DFT results

Calculations on a (11-20) slab of AlSnS2 [#166] (6.9-Å-thick slab) with HISS yield a D(E) averaged from about 0.2 eV below to about 0.2 eV above E_F of 0.168 states/eV per atom.